orthorhombic LaCuAl (space group #62) / r²SCAN / reflectance at 450 nm 62 % / reflectance at 550 nm 59 % / reflectance at 633 nm 57 % / reflectance at 650 nm 57 %
BiF4 (space group I41/amd) / r²SCAN / reflectance at 450 nm 6 % / reflectance at 550 nm 7 % / reflectance at 633 nm 3 % / reflectance at 650 nm 3 %
monoclinic Y<sub>3</sub>Cu<sub>4</sub>Ga<sub>2</sub> (space group #12) / r²SCAN / reflectance at 450 nm 34 % / reflectance at 550 nm 60 % / reflectance at 633 nm 66 % / reflectance at 650 nm 67 %
La2MgAu4Sn3 (space group P-4m2) / r²SCAN / reflectance at 450 nm 50 % / reflectance at 550 nm 52 % / reflectance at 633 nm 51 % / reflectance at 650 nm 51 %
tetragonal Dy<sub>2</sub>CoGa<sub>8</sub> (space group #123) / r²SCAN / reflectance at 450 nm 62 % / reflectance at 550 nm 62 % / reflectance at 633 nm 64 % / reflectance at 650 nm 64 %
GdMnB4 (space group Pbam) / r²SCAN / reflectance at 450 nm 43 % / reflectance at 550 nm 44 % / reflectance at 633 nm 46 % / reflectance at 650 nm 46 %
Sr3YPd8 (space group R3m) / r²SCAN / reflectance at 450 nm 49 % / reflectance at 550 nm 55 % / reflectance at 633 nm 60 % / reflectance at 650 nm 60 %
hexagonal GdHg<sub>3</sub> (space group #194) / r²SCAN / reflectance at 450 nm 57 % / reflectance at 550 nm 62 % / reflectance at 633 nm 64 % / reflectance at 650 nm 66 %
cubic Sc<sub>2</sub>C (space group #227) / r²SCAN / reflectance at 450 nm 23 % / reflectance at 550 nm 48 % / reflectance at 633 nm 51 % / reflectance at 650 nm 50 %
Co2HfGa (space group P4/mmm) / r²SCAN / reflectance at 450 nm 50 % / reflectance at 550 nm 47 % / reflectance at 633 nm 45 % / reflectance at 650 nm 45 %
cubic Ba<sub>4</sub>Bi<sub>3</sub>MgO<sub>12</sub> (space group #229) / r²SCAN / reflectance at 450 nm 18 % / reflectance at 550 nm 15 % / reflectance at 633 nm 14 % / reflectance at 650 nm 13 %
hexagonal CaAu<sub>2</sub>Sn (space group #194) / r²SCAN / reflectance at 450 nm 47 % / reflectance at 550 nm 52 % / reflectance at 633 nm 65 % / reflectance at 650 nm 68 %